Calculated properties

formula	symmetry	theory	magnetic moment per atom [μB/atom]
MoTl₂O₄	C2, no. 5	DFT (r2SCAN)	0.00